Simulation summary

[an optimally tuned hybrid with spin-orbit coupling] CdMg2O3 (space group No. 164): computed energy band gap = 4.8 eV
[r2SCAN] B37N35 (space group No. 8), (100) surface plane (remark: may be polar): surface energy σ = 3.7 J m-2
[r2SCAN] Ti5Ag4 (space group P3m1): mean atomic volume = 17 Å³/atom
[HSE06] BiAs3O6 (space group No. 7): mean atomic volume = 17 Å³/atom
[r2SCAN] FeNbLiSi (space group No. 216), (331) surface plane, treated as non-magnetic (remark: may be polar): surface energy σ = 2.2 J m-2
[r2SCAN] Hf3Cd4B4 (space group R-3m): ρ = 10.32 g/cc, decomposition energy (negative if stable) = 0 meV atom⁻¹, cohesive energy = 5.00 eV per atom, D(EF) = 0.27 per eV per atom
[r2SCAN] Sc4P3 (space group I-43d): G = 53 GPa, Young modulus = 137 GPa
[r2SCAN] Co3MnSi6 (space group No. 71), neutral V_Mn defect, μ_Mn at the Mn-rich limit: formation energy E_f = -0.1 eV
[r2SCAN] CdNa8Sb2O10 (space group No. 2), (11-1) surface plane: surface energy σ = 0.7 J m-2
[r2SCAN] Fe3MnO2N3 (space group No. 156): net magnetization = 0.0 μB per atom
[r2SCAN+rVV10] Ga2Ag2Te3S (space group No. 5): mean atomic volume = 28 Å³/atom
[r2SCAN] AlMo3B8 (space group No. 191): ρ = 6.38 g/cc, cohesive energy = 6.07 eV per atom, D(EF) = 0.326 per eV per atom
[PBEsol] W2NbB (space group No. 63), (061) surface plane: surface energy σ = 3.7 J m-2
[r2SCAN] Ni5Zn3Al2 (space group C2/m): mean atomic volume = 12 Å³/atom
[r2SCAN] V4SnO12 (space group No. 5): electron polaron level depth (E_CBM − ε_pol) = 1.19 eV, energy gain on self-trapping of an excess electron = 0.46 eV, depth of the small electron polaron state localised on vanadium = 1.19 eV
[r2SCAN+U] KCuO2 (potassium cuprate(III)) (space group No. 62): computed energy band gap = 1.6 eV